4H-CSi, C_Si–O_C center, 4H polytype, charge +1, Cs symmetry, atom: the defect's O, with 3 Si as neighbours; r²SCAN; Einstein wavenumber ν̃_E in the stiffest direction with the remaining atoms held fixed 520 1/cm; Einstein-oscillator wavenumber ν̃_E for one atom vibrating along its second-stiffest axis in an otherwise rigid lattice 512 1/cm; ν̃_E (softest axis, all other atoms fixed) 406 1/cm
HfO2 (space group Pca21), N on O's site next to Si on Hf's site, charge -1, at a 4-fold site of O, C1 symmetry, atom: the defect's Si, with 3 O and 1 N as neighbours; r²SCAN (remark: the structure may be metastable in r2SCAN); Einstein wavenumber ν̃_E in the stiffest direction with the remaining atoms held fixed 602 1/cm; Einstein-oscillator wavenumber ν̃_E for one atom vibrating along its second-stiffest axis in an otherwise rigid lattice 558 1/cm; ν̃_E (softest axis, all other atoms fixed) 505 1/cm
wurtzite AlN (space group P63mc), B_Al–S_N center, charge -1, Cs symmetry, atom: the defect's B, with 3 N and 2 Al as neighbours; PBEsol at r2SCAN's lattice; highest single-atom vibrational wavenumber in a 72-site cell with one k-point and all other atoms frozen 628 1/cm